First-principles data

vdW-DF-cx run on intermetallic MgZr3Rh4(11-20) (space group R-3m, rhombohedral), 11.4 Å thick layer finished: near-Fermi-level density of states (DOS, window half-width ≈ 0.2 eV) = 0.555 states/eV per atom
r2SCAN+D3(BJ)-ATM+SOC run on palladium phosphide PdP3 (space group Im-3, cubic) finished: near-Fermi-level density of states (DOS, window half-width ≈ 0.4 eV) = 0.382 states/eV per atom
PET-OMat-S (machine-learned potential) run on barium iron cobalt carbide Ba6FeCoC8 (space group P-1, triclinic) finished: K0 = 38 GPa
HSE12 run on hexagonal close-packed Sn(0001), 10.7 Å thick layer finished: near-Fermi-level density of states (DOS, window half-width ≈ 0.2 eV) = 0.453 states/eV per atom
r²SCAN run on LiNbO3-type LiTaO3, Sc substituting for Li, site fraction 1/8 (remark: doubtful: the moment doesn't fit the electron count, so bands are partly filled on this k-mesh) finished: net μ_spin per cell = 0.724 μB, largest single-site spin moment (m_max) = 0.100 μB
r²SCAN run on intermetallic Be12W (space group I4/mmm, tetragonal), neutral W vacancy defect, 52 atoms/cell finished: mean outward relaxation of the nearest neighbours around the defect = 0.031 Å, max. displacement of host atoms = 0.065 Å
r2SCAN+SOC run on intermetallic CaMg2Rh (space group Pnma, orthorhombic), neutral Mg-on-Ca antisite defect, 32 atoms/cell finished: near-Fermi-level density of states (DOS, window half-width ≈ 0.4 eV) = 0.456 states/eV per atom
r2SCAN+D3(BJ)-ATM+SOC run on HgZn2SSe2(010) (space group Imm2, orthorhombic), 8.1 Å thick layer (remark: doubtful: it includes the strain energy of another functional's geometry) finished: E_surf = 0.45 J/m^2